## HfSiO4 (I41/amd, tetragonal), Fe incorporated on the Hf sublattice, charge -1, spin 5/2, about D2d symmetry, nucleus: Fe with 8 O at 2.07 to 2.32 Å, part of the defect and with the most spin
DD-PBE0 on HSE06 geometries results
remark: transition-metal guests' couplings missed their lab check; the orbital term is left out, and may be large
A_iso(⁵⁷Fe): -22.5 MHz
anisotropic ⁵⁷Fe hyperfine coupling constant b (A∥ = a + 2b): -0.17 MHz

## β-Ga2O3 (C2/m, monoclinic), Fe–C complex (Fe_Ga–C_O), charge +3, spin 2, on the Ga site with 6 O at a mean 2.00 Å and the O site with 3 Ga at a mean 1.87 Å, about Cs symmetry, nucleus: Fe with 3 O at 1.97 to 2.15 Å and 1 C at 2.49 Å, part of the defect and with the most spin
DD-PBE0 on HSE06 geometries results
remark: transition-metal guests' couplings missed their lab check; the orbital term is left out, and may be large
A_iso(⁵⁷Fe): -9.54 MHz
anisotropic ⁵⁷Fe hyperfine coupling constant b (A∥ = a + 2b): 6.10 MHz

## GaN, Fe–B complex (Fe_Ga–B_Ga), charge +1, spin 3, about C1 symmetry, nucleus: Fe with 4 N at 1.94 to 2.06 Å, part of the defect and with the most spin
r²SCAN on HSE06 geometries results
remark: transition-metal guests' couplings missed their lab check; a state with opposed spins is lower; not HSE06's ground state; the orbital term is left out, and may be large
A_iso(⁵⁷Fe): -9.00 MHz
anisotropic ⁵⁷Fe hyperfine coupling constant b (A∥ = a + 2b): -0.17 MHz

## rutile GeO2 (P42/mnm), Fe on Ge's site, charge -1, spin 5/2, about D2h symmetry, nucleus: Fe with 6 O at 1.96 to 1.99 Å, part of the defect and with the most spin
r²SCAN on HSE06 geometries results
remark: transition-metal guests' couplings missed their lab check; the orbital term is left out, and may be large
A_iso(⁵⁷Fe): -16.7 MHz
anisotropic ⁵⁷Fe hyperfine coupling constant b (A∥ = a + 2b): -0.12 MHz